Simulation summary

CrSiF₆ (P-1) | r2SCAN+rVV10 | density ρ: 3.58 g/cm3 | formation energy with respect to competing phases: -2 meV/atom | E_coh per atom: 4.91 eV per atom